Calculated properties

Formula; Space group; Method; Remark; Hole effective mass (harmonic mean over directions) [mₑ]
ScAlO3; R32; MS1; doubtful; 1.764
MgCd2Zn3O6; P3m1; r²SCAN+D3(BJ)-ATM; -; 0.581